DFT results

G0W0@r²SCAN run on TiIn2O5 (Pnma) finished: complexity factor of the electrons by G0W0 = 1, electron mass by G0W0, in the lightest direction = 0.28 mₑ, electron mass by G0W0, in the heaviest direction = 0.34 mₑ, assured complexity factor of the electrons by G0W0 = 1, assured density-of-states mass of the electrons by G0W0 = 0.29 mₑ
G0W0@r²SCAN run on CdAg2GeS4 (Pna21) finished: complexity factor of the electrons by G0W0 = 0.9, electron mass by G0W0, in the lightest direction = 0.17 mₑ, electron mass by G0W0, in the heaviest direction = 0.19 mₑ, assured complexity factor of the electrons by G0W0 = 0.9, assured density-of-states mass of the electrons by G0W0 = 0.17 mₑ
G0W0@r²SCAN run on orthorhombic In2Ba2O5 finished: complexity factor of the electrons by G0W0 = 1, electron mass by G0W0, in the lightest direction = 0.25 mₑ, electron mass by G0W0, in the heaviest direction = 0.28 mₑ, assured complexity factor of the electrons by G0W0 = 1, assured density-of-states mass of the electrons by G0W0 = 0.26 mₑ